ordered Sr0.5Ca0.5TiO3 (space group #121); PBE (remark: doubtful); orientationally averaged effective hole mass (harmonic average) 1.869 m_0
periclase (magnesium oxide), uniaxial [110] strain of -0.75%; PBE; orientationally averaged effective hole mass (harmonic average) 0.851 m_0; strain energy 0.570 meV per atom; uniaxial stress (+ tensile, − compressive) -2.273 GPa
wurtzite aluminum nitride; revPBE+D3(BJ); orientationally averaged effective hole mass (harmonic average) 0.682 m_0
WTe2, sheet, +1.5% uniaxial strain along a shortest lattice vector; WC; orientationally averaged effective hole mass (harmonic average) 0.412 m_0
Mg2Cd4HgSe7 (space group #160); PBEsol; orientationally averaged effective hole mass (harmonic average) 0.149 m_0
P4S5 (space group P21/m), +3.6% shear strain between [100] and [010]; PBEsol+D3(BJ) (remark: doubtful); orientationally averaged effective hole mass (harmonic average) 1.936 m_0
CaS2 (calcium disulfide) (space group #139); TPSS; orientationally averaged effective hole mass (harmonic average) 0.774 m_0
WMo2O6 (space group #156); r2SCAN+rVV10; orientationally averaged effective hole mass (harmonic average) 0.523 m_0